formula; system; method; remark; result
gas-phase dissociative electron attachment e⁻ + Nb(NtBu)(OH)3 → Nb(OH)3⁻ + NtBu; -; r2SCAN-D4//ωB97X-D3(BJ); not checked against measurements; thermochemical threshold energy at 0 K 5.30 eV
methyl-terminated amorphous SiO₂ with residual OH (2.8 Si-CH₃ and 1.4 OH per nm²), a model of SiOCH; "reaction C6H15Si* + H2 → C6H16Si + H* at a full inhibitor layer of butyl(dimethylamino)dimethylsilane (bound by SiMe2(nBu)(NMe2) + H* → SiC6H15* + C2H7N; 0.7 per nm²), in-plane cell area 1.45 nm²"; ωB97M-V//r2SCAN+rVV10; "r2SCAN+rVV10 missed its lab check on layers' densities and losses; one patch of a glass that a learned potential made; the slab may have a lower form"; "activation barrier (from the adsorbed state) 2.71 eV; transition-state energy (relative to the separated reactants) 2.67 eV; reaction energy (from the separated reactants to the adsorbed products) 1.08 eV; reaction energy (from the separated reactants to the separated products) 1.73 eV; desorption energy of the gaseous product 0.65 eV"
a shorted capacitor of polar (Pca21) HfO2 (111) between W-ended WN(0001) electrodes; 6 cation planes thick, NiAs-type WN strained to fit the film, abrupt single-domain model, polarization counted from cubic fluorite; PBEsol on r2SCAN+rVV10 geometries; "the same calculation in r2SCAN+rVV10 missed its lab check; the electrode is strained by up to 5.0%; includes any change in the interface's bonding"; change in the electron barrier on polarization switching (pointing away from the electrode minus toward it) -0.66 eV
amorphous InGaZnO₄ with 6.9 OH groups per square nanometer; "reaction O-H* + O-SiH3* → (O)2SiH2* + H2 (later ligand exchange; following O-H* + SiH3(NiPr2) → O-SiH3* + HNiPr2; the grafted Si is bonded to one O of the surface), in-plane supercell area 1.16 nm²"; HSE06-D3(BJ)//r2SCAN+rVV10; "r2SCAN+rVV10 missed its lab check on barriers; a higher saddle may lie on the way; may be largely strain; one patch of a glass that a learned potential made"; "activation barrier 1.19 eV; reverse barrier (from the adsorbed products) 1.90 eV"